| compound | symmetry | case | theory | remark | result |
|---|---|---|---|---|---|
| tetragonal (P42/nmc) ZrO2 with Ta on 12.5% of the cation sites and N on 6.25% of the anion sites | - | stress-free, one quasi-random Zr28Ta4O60N4 cell | HSE06 on r²SCAN+rVV10 geometries | not checked against measurements | theoretical Eg (counting any defect levels) 4.92 eV |
| Ti2InN MAX phase | - | cell and coordinates from the r²SCAN meta-GGA | r²SCAN + spin-orbit coupling | - | average carrier speed at the Fermi level 3.83 ×10⁵ m/s |
| gas-phase dissociative ionization e⁻ + SiEtCl → SiCl + C2H5⁺ + 2 e⁻ | - | - | B2GP-PLYP-D3(BJ)//ωB97X-D3(BJ) | not checked against measurements | thermochemical onset at 0 K 10.97 eV |
| interstitial Cl in a-InGaZnO4 cooled at a rate of 270 K ps⁻¹ | - | site where it sits as a chloride ion in charge state -1, Cl bonded to two In atoms at 2.48 and 2.90 Å, EF at the CBM, relative to ½Cl2 | HSE06 | a learned potential made the glass; not checked against measurements; one site in one model | energy of formation for charge state -1 -1.67 eV |
| O vacancy near the interface of La-doped HfO2/SiO2 on Si(001) | - | 0.2 Å into the amorphous HfO2 from interface 2, the first interface of SiO2 with HfO2, total charge 0, reaction: the O vacancy + H2 → 2 H on its cations | r2SCAN | one path at one site in one model; the bonds that change differ from those named; not checked against measurements | forward energy barrier 0.26 eV; reverse barrier 0.64 eV; energy difference between final and initial states, E_f − Ei -0.38 eV |
| clean (110) surface of tungsten | - | O atom (bonded to C, and to W of the surface; accepting an H bond from O) of intact adsorbed hexafluoroacetylacetone (enol), coverage 0.88 × 10¹⁴ cm⁻² | PBEsol ΔSCF on r²SCAN+rVV10 geometries | not checked against measurements | core-level O 1s binding-energy shift (relative to O bonded to C in gaseous Hhfac, after adding the adsorbate-free surface's work function) -2.68 eV |
| one Pd atom on defect-free freestanding single-layer 1T-ZrS2 | - | - | r²SCAN+rVV10 | this method missed its lab check; may not be converged | transition-state energy relative to the isolated atom, for passage through the sheet -1.23 eV; transition-state energy of through-layer migration, bulk palladium as reference 3.21 eV |
| wurtzite AlN | P63mc | interstitial H next to interstitial N, charge -1, spin 1/2, about Cs symmetry, nucleus: N with 1 H at 1.01 Å and 3 Al at 1.78 to 1.95 Å, part of the defect, 2.0 Å from the atom with the most spin | r²SCAN on HSE06 geometries | this charge is never the stable one; in a test radical the isotropic part was over 25% off the all-electron value | isotropic part of the nitrogen-14 hyperfine tensor 111 MHz; b(¹⁴N) in A∥ = a + 2b 9.09 MHz |
| Si-I | - | interstitial fluorine atom paired with a substitutional selenium atom, charge +1, C1 symmetry, local vibrational mode: the only one, mainly a stretch of Si-F | RPBE at r²SCAN's lattice | - | harmonic frequency calculated in the 64-atom host supercell with one k-point 775 cm-1 |
| the gas-phase reaction AlH2(EtCp) → AlH + cyclo[C(CH2CH3)CHCH2CHCH] | - | - | transition-state theory on PBE0-D3(BJ) with Lindemann falloff | the same calculation in ωB97M-V missed its lab check on main-group rates; the saddle lies below the separated products; a bond opens before this saddle, over an unknown barrier | log10 of the upper-bound rate coefficient in s⁻¹ (300 °C, 100 Pa N2 buffer gas) -4.6 |
| (10-14) MnCl2 surface | - | reaction Mn(acac)* + Cl* + Hacac(g) → Mn(acac)2* + HCl(g) at a top Mn atom (originally bonded to 5 Cl), 1.58 nm² surface cell | HSE06-D3(BJ)//r²SCAN+rVV10 | not checked against measurements | ΔE_uptake of the ligand 0.19 eV |
| Si–N bond cleavage by F⁻ in the silicon nitride cluster model Si(OH)3-NHSiH3 in aqueous solution | - | plus 3 explicit H2O, etchant conc. 1 M, proceeding associatively | ωB97M-V/SMD//B3LYP-D4 | this method missed its lab check | Gibbs free energy change at 25 °C on going from the separated reactants to transition state 4 (breaking of the Si-N bond) 46.7 kJ/mol; Gibbs free energy of the product complex relative to the separated reactants at 25 °C -2.2 kJ/mol |